crystal; method; remark; segregation energy relative to the most stable site in bulk Rh (negative = favourable) [eV]
GB diffusion of C in the Σ5 (310)[001] symmetric tilt GB of fcc Rh; DFT-PBEsol; the same calculation in r2SCAN missed its lab check; -0.82